Formula  Symmetry  System  Theory  Remark  Result
Ge5S3Se5Sn3  -  atomically thin sheet  r2SCAN+rVV10  doubtful  E_vac − E_VBM 4.97 eV
monoclinic GeNiPdSi  Pm  -  PET-OMat-S (machine-learned potential)  -  volume 14.3 Å³ per atom
trigonal CdMgS4Zn2  P3m1  -  GGA-PBE  -  formation enthalpy -0.89 eV atom⁻¹
rhombohedral CNNaO  R3m  +0.8% uniaxial strain along [0001]  GGA-PBE  without LO-TO splitting  top zone-centre optical mode 2242 1/cm
monoclinic Ba2LaO6Ta  C2/m  -  GGA-PBEsol  -  D_calc 7.173 g/cm3; average nearest-neighbor distance 2.178 Å; lattice parameter along the a axis 10.49 Å; b-axis length 6.063 Å; cell parameter along the c axis 6.148 Å; lattice angle β of the conventional cell 125.1 °
rhombohedral MnW3  R-3m  -  LDA  -  theoretical E_gap 0.00 eV
orthorhombic CrN3TiZr  Imm2  +0.5% biaxial strain in the (001) plane  GGA-PBE  -  theoretical E_gap 0.00 eV
LiCuInGaO4  P3m1  -  GGA-PBE  -  theoretical smallest direct gap 0.704 eV
Ga7AlP8  P-4m2  -1.2% biaxial strain in the (001) plane  GGA-PBEsol  -  theoretical E_gap 1.33 eV
MoRu  P-6m2  -  GGA-PBEsol  -  volume 14.3 Å³ per atom
WC-type vanadium(III) nitride  -  +1% uniaxial strain along [1-100]  LDA  doubtful  DOS within ~0.2 eV of EF 0.166 states/eV per atom
monoclinic MoS2Se2W  Pm  -  r2SCAN+D3(BJ)  -  formation enthalpy -0.85 eV atom⁻¹